| Formula | Case | Method | Remark | Core-level Al 2p3/2 binding energy (from the vacuum level of the adsorbate-free surface, calibrated to one measured line) [eV] |
|---|---|---|---|---|
| clean (0001) face of Al₂O₃ in the alpha phase | surface Al atom (bonded to 3 O, and to F of the adsorbate; 0.2 Å above the adsorbate-free surface's top heavy atom) beside intact adsorbed CF3COOH, adsorbed at an areal density of 0.73/nm² | PBEsol ΔSCF on r2SCAN+rVV10 geometries | its lab check passed, but had no case like this; its calibration, in a metal, may not carry over; at best metastable, as a reacted form is lower; a bond of the surface opens | 78.84 |